DFT results

cubic diamond (C), Mg_C–V_C pair, net spin moment: 2 μB for charge -2, 1 μB for charge -3 by r2SCAN (remark: an unsure charge correction; such values missed their lab check) → reorganization energy in charge state -2, from the optimized geometry of charge state -3 0.02 eV, S (q = -2, from the q = -3 geometry) 0.22, effective phonon energy ħΩ in charge state -2, along the -2/-3 configuration coordinate 100 meV, reorganization energy in charge state -3, from the optimized geometry of charge state -2 0.02 eV, S (q = -3, from the q = -2 geometry) 0.22, effective phonon energy ħΩ in charge state -3, along the -2/-3 configuration coordinate 100 meV
sinoite (Si2N2O), Ni_i center, at the energy minimum of the migration path by r2SCAN (remark: a rival form or path lies close; not checked against measurements) → V_rel (q = +1, EF = VBM) -4.2 Å³, defect relaxation volume in charge state +1 at EF = E_CBM 6.5 Å³
polar o-Hf0.5Zr0.5O2 with 3.12% of the cations replaced by Sr and 1.56% of the O sites left vacant as compensation, (001)-oriented film at 0% epitaxial strain, biaxial, one Zr16Hf15SrO63 special quasirandom structure, uniform switching in which polar layers become spacers and vice versa by r²SCAN+rVV10 → volume per cation at the transition state 33.85 Å³, calculated energy band gap (at the transition state) 4.28 eV
reaction Co(acac)3* → Co(acac)2* + acac* on Si-terminated CoSi2(111) precovered with 16.1 Si per nm², 1.49 nm² cell, acac: acetylacetonate by rev-vdW-DF2 (remark: this method missed its lab check on clean surfaces' barriers; the barrier may be far too high, as the path may not begin at the reactant's lowest pose; DFT didn't follow the whole path) → activation energy from the adsorbed reactant 1.73 eV, ETS relative to the gas-phase reactant 0.05 eV
initially bare TiN(100), then modified (added H: 22.4 per nm²), recoil ejection of NH3 from the surface, kick along the outward normal to the group NH3 as a whole, which has 1 N-Ti bond to the surface and whose N lies 0.64 Å below the highest atom, 0.71 nm² cell at 0 K by r²SCAN+rVV10 on r²SCAN geometries (remark: not checked against measurements) → energy required to fully detach neutral NH3 without re-optimisation of either fragment 1.32 eV
rutile GeO2 (P42/mnm) with Nb on 2.08% of the Ge sites (7.5×10²⁰ cm⁻³), periodic array of neutral dopants, at the undoped r2SCAN lattice, no spin-orbit coupling by TASK on r²SCAN geometries (remark: not checked against measurements) → first moment of the minority-spin Nb d-derived conduction-band level, measured from the VBM 5.15 eV, E − EV at the bottom of the minority-spin Nb d conduction-band level 4.85 eV, top of the spin-minority Nb d states lying in the conduction band relative to the valence band maximum 5.44 eV, electron occupancy of the spin-down (minority) Nb d level in the conduction band 0.0 %, Nb weight of the minority-spin Nb d level in the CB 66 %
amorphous In-Ga-Zn oxide (In:Ga:Zn = 2:1:2), O atom (bonded to 1 In, 1 Ga and 2 Zn; 3.41 Å from the defect) at an O vacancy (charge 0; the missing O was bonded to 2 In and 1 Zn; nearest metals In at 1.9 Å, Zn at 2.3 Å, Zn at 2.6 Å, In at 2.7 Å and Zn at 3.2 Å) by HSE06 on r²SCAN geometries (remark: such values missed their lab check; a learned potential made the glass; it may ionize in a larger cell) → ¹⁷O NMR quadrupolar coupling parameter C_Q 1.50 MHz
amorphous multicomponent oxide with In, Ga and Zn cations in a mole ratio of 3:2:1, In atom (with a share of the trapped electrons; neighbours O at 2.14, 2.17, 2.21 and 2.37 Å; nearest metal Ga at 2.63 Å; 2.1 Å from the defect) at an O vacancy holding one H (charge -1; as H on metal; the missing O was bonded to 2 In, 1 Ga and 1 Zn; nearest metals Ga at 1.6 Å, In at 2.1 Å, In at 2.2 Å, Zn at 2.9 Å and Zn at 3.0 Å) by HSE06 on r²SCAN geometries (remark: such values missed their lab check, which had only other elements; a learned potential made the glass; it may ionize in a larger cell; metals trap two of the electrons, and in HSE06 such forms are almost never as stable as charge +1) → quadrupole coupling constant C_Q of ¹¹⁵In -323 MHz, ηQ 0.42
the reactant complex of the gas-phase insertion ScCp2Cl + SiCl2 → Sc(SiCl3)Cp2, singlet by ωB97X-D3(BJ) → entropy relative to the separated reactants at 298 K and 1 bar -201.0 J/(mol K), additional inter-reactant Sc–Cl bond distance 2.58 Å, Sc-Cl Mayer bond order (extra bond between the reactants) 0.51, sum of Hirshfeld charges on the atoms of the first reactant 0.10 e
Si0.5Ge0.5(100)-(2×1), with one F on each dimer atom, etch step (*Ge)(*Si)(*SiF)GeF + HF(g) → (*Ge)(*Si)GeF2 + *SiHF (HF breaking the Ge-Si dimer bond), at the Ge that starts bonded to F at 1.75, Si at 2.40, Si at 2.47 and Ge at 2.44 Å, whose 2.47 Å bond breaks, 1.22 nm² cell by r²SCAN+rVV10 (remark: this method missed its lab check on barriers; one random arrangement of the alloy) → reaction barrier measured from the adsorbed initial state 1.69 eV, saddle-point energy relative to the separated-reactant asymptote 1.09 eV, ΔE‡_rev 1.98 eV
Al0.25Ga0.75N coherently grown on (0001)-oriented GaN, Ga atom (bonded to 4 N at 1.94 to 1.96 Å; 3.4 Å from the defect's centre; 1.6 Å into the GaN from the interface at the N face (000-1) of GaN) at interstitial H (charge +1; 2.8 Å into the GaN from the interface at the N face (000-1) of GaN) in a stack by r²SCAN ΔSCF on HSE06 geometries (remark: atoms' shifts narrowly missed their lab check; one small model of the interface; the alloy is an ordered stand-in) → Ga 2p XPS peak shift towards higher binding energy from the mean peak position inside defect-free GaN 0.33 eV
glassy In2O3, In atom (bonded to 6 O at 2.10 to 2.35 Å), pristine, quenched model 6 by r2SCAN (remark: such values missed their lab check, which had only other elements; a learned potential made the glass) → quadrupole coupling constant C_Q of ¹¹⁵In 173 MHz, ηQ 0.55
polar orthorhombic (Pca21) HfO2 with Mg on 3.12% of the cation sites and Nb on 6.25% of the cation sites, σ = 0, one Hf29Nb2MgO64 SQS supercell, coherent polarization reversal with polar/spacer layer exchange by LDA (remark: the same calculation in r2SCAN+rVV10 missed its lab check; another path to the same state is lower; real films switch at far lower fields) → intrinsic switching field from the maximum slope of the energy path, forward 19.2 MV/cm, Ec,int from the path's maximum slope, backward direction 18.9 MV/cm
gas-phase ligand exchange between SiF3CH3 and Al(CH3)3 to form SiF2(CH3)2 and Al(CH3)2F by ωB97X-D3(BJ) → length of the newly formed Si–C bond in the first product 1.85 Å, Si–C Mayer bond order in the first product (new bond) 1.15, Hirshfeld atomic charge of silicon in product 1 0.52 e, length of the newly formed Al–F bond in the second product 1.67 Å, Mayer bond order of the new Al-F bond in the second product 1.06, q(Al) (Hirshfeld, second product) 0.65 e
Mo(C6H6)2* dissociation into Mo(C6H6)* and C6H6* on Mo(111) by harmonic transition-state theory on RPBE//rev-vdW-DF2 (remark: the path may rise further; only an estimate, as no saddle converged) → log10 of the reverse rate coefficient in s⁻¹ per surface site at 300 °C, for unit coverages of the reacting species -32.2, base-10 logarithm of the reactive sticking coefficient at 300 °C -18.9
HfSiO4 (I41/amd), Al on Si's site next to a vacancy of O, charge 0, spin 1/2, about Cs symmetry, nucleus: Hf with 7 O at 2.05 to 2.24 Å, 3.64 Å from the atom with the most spin by r²SCAN on HSE06 geometries (remark: the isotropic part lacks core polarization) → isotropic component of the ¹⁷⁷Hf hyperfine tensor 76.5 MHz, axial part (A∥ − A_iso)/2 of the ¹⁷⁷Hf hyperfine tensor 8.82 MHz
ZrO2 in the polar orthorhombic Pca2_1 phase, coherent with the (101) plane of the polar phase at -1% biaxial strain, in its own most stable orientation by r²SCAN+rVV10 (remark: not checked against measurements) → pseudocubic short-axis length 5.010 Å, intermediate axis length of the pseudocubic unit cell 5.079 Å, largest of the three pseudocubic cell lengths 5.269 Å
4-atom tin cluster supported on monolayer PtSe2 in the 1T phase, most stable configuration found, no reaction with the surface by r²SCAN+rVV10 (remark: this method missed its lab check) → cluster binding energy per atom vs. separated adatoms on the surface (positive = bound) 1.00 eV, ΔE for detaching one adatom to infinite separation on the surface 1.39 eV, E_bind per atom, free-atom reference (positive = stable) 2.63 eV, fragmentation energy into adsorbed clusters of 2 and 2 atoms 1.87 eV
SnAg3 (Pmmn), D0a with b < c < a, relaxed shear, slip plane (001), shear direction [010] by RPBE → shear stress (true) at 1.4% applied shear strain 0.34 GPa, shear stress (true) at 3.5% applied shear strain 0.81 GPa, shear stress (true) at 7% applied shear strain 1.46 GPa, shear stress (true) at 8.8% applied shear strain 1.70 GPa, shear stress (true) at 10.5% applied shear strain 1.85 GPa, shear stress (true) at 11.5% applied shear strain 1.86 GPa
amorphous multicomponent oxide with In, Ga and Zn cations in a mole ratio of 2:1:3, O atom (bonded to 2 In and 2 Zn; 2.93 Å from the defect) at an O vacancy holding one H (charge +1; as H on metal; the missing O was bonded to 1 In, 1 Ga and 1 Zn; nearest metals Zn at 1.9 Å, In at 2.2 Å, In at 3.0 Å, Zn at 3.1 Å and Zn at 3.1 Å) by LAK on r²SCAN geometries (remark: such values missed their lab check; a learned potential made the glass; includes a lasting rearrangement of the glass) → ¹⁷O NMR quadrupolar coupling parameter C_Q 3.01 MHz
reaction Zn(iPr-amd)(C2H5)* → Zn(iPr-amd)* + C2H5* on Cu(111), iPr-amd: N,N'-diisopropylacetamidinate by optB88-vdW//rev-vdW-DF2 (remark: this method puts whole depositions too far uphill) → reaction energy relative to isolated adsorbed species, without coadsorbate interactions 0.05 eV
amorphous oxide of In and Zn in the atomic ratio 1:3, O atom (bonded to 2 In and 2 Zn at 1.95 to 2.18 Å), pristine, quenched model 7 by r2SCAN (remark: such values missed their lab check; a learned potential made the glass) → ¹⁷O NMR quadrupolar coupling parameter C_Q 3.70 MHz, ηQ 0.20
amorphous multicomponent oxide with In, Ga and Zn cations in a mole ratio of 1:4:1, Ga atom (bonded to 5 O at 1.83 to 2.17 Å) (the higher in coupling of 2 such), pristine, quenched model 7 by r2SCAN (remark: such values missed their lab check; a learned potential made the glass) → ⁷¹Ga QCC (C_Q) 21.5 MHz, ηQ 0.69
amorphous In-Zn oxide (In:Zn = 2:1), O atom (bonded to 2 In and 1 Zn; to 4 In without the defect; 3.06 Å from the defect) at an O vacancy holding two H (charge 0; as two H on metals; the missing O was bonded to 4 In; nearest metals In at 1.7 Å, In at 2.4 Å, In at 2.4 Å, In at 2.8 Å and Zn at 3.7 Å) by r2SCAN (remark: not checked against measurements; a learned potential made the glass; includes a lasting rearrangement of the glass; with the core hole its sign may differ) → initial-state O 1s core-level binding energy shift relative to the O average in the defect-free film -0.26 eV, initial-state chemical shift of the O 1s XPS binding energy from the same atom's defect-free value -0.36 eV